r2SCAN gives monoclinic Ti7Ta2Sn2C6As2 in P2/m an E_form of -0.8 eV/atom.